Simulation summary

Compound, Space group, Method, Remark, Enthalpy of formation [eV atom⁻¹]
CuAgRhI6, "R3, No. 146", HSE06+D3(BJ), doubtful: it includes the strain energy of another functional's geometry, -0.56